Simulation summary

Task: estimate the DFT (PBEsol) result for In<sub>2</sub>AgNaSe<sub>4</sub> in Ama2.
Answer: average volume per atom 29 Å3/atom

Task: estimate the DFT (PBEsol) result for ZnZr<sub>6</sub>Sb<sub>2</sub> in P-62m (P = 2 GPa).
Answer: average volume per atom 21 Å3/atom